Simulation summary

a shorted capacitor of tetragonal (P4mm) BaTiO3 (001) between TiC(001) electrodes, 17 cation planes thick, ending in BaO, rock-salt TiC strained to fit the film, abrupt single-domain model
functional: r2SCAN+rVV10
remark: not checked against measurements; the electrode is strained by up to 8.2%
out-of-plane strain in the film's middle (relative to the bulk at the same in-plane lattice): 0.1 %

a shorted capacitor of wurtzite GaN (0001) between Ta-ended TaC(111) electrodes, 8 cation planes thick, rock-salt TaC strained to fit the film, single domain
functional: r2SCAN+rVV10
remark: not checked against measurements; an interface reacted
out-of-plane strain in the film's middle (relative to the bulk at the same in-plane lattice): -0.2 %

tetragonal KNbO3(001) thin film (space group P4mm) with rhodium (001) top and bottom electrodes shorted together, 17 cation planes thick, ending in NbO2, fcc Rh strained to fit the film, abrupt single-domain model
functional: r2SCAN+rVV10
remark: not checked against measurements
out-of-plane strain in the film's middle (relative to the bulk at the same in-plane lattice): -0.8 %
mean out-of-plane polar cation-anion offset in the bulk: 0.14 Å

a shorted capacitor of tetragonal (P4mm) BaTiO3 (001) between Al(001) electrodes, 16 cation planes thick, ending in TiO2 below and BaO above, fcc Al strained to fit the film, abrupt single-domain model, polarized away from the top interface
functional: r2SCAN+rVV10
remark: not checked against measurements; an electrode reconstructed
out-of-plane strain in the film's middle (relative to the bulk at the same in-plane lattice): -0.4 %